[DFT (r2SCAN)] Nb3Rh2Pd in P4/mmm: volume = 15.8 Å³ per atom
[DFT (r2SCAN)] NbPd6Pt2 in C2/m: volume = 15.2 Å³ per atom
[DFT (r2SCAN)] Na2Mg2BiP in P4mm: volume = 25.0 Å³ per atom
[r²SCAN+rVV10] Rb4FeSe4 in P4_2/nmc: volume = 35.0 Å³ per atom